DFT results

Within r2SCAN+rVV10, the reaction Mo(CO)6 → Mo(CO)5* + CO on silicon (100) surface, 2×1 dimer reconstruction, with one chlorine atom on each dimer atom (1.18 nm² periodic slab model) is found to have a Mo–Cl bond length of the newly formed bond in the product of 2.67 Å.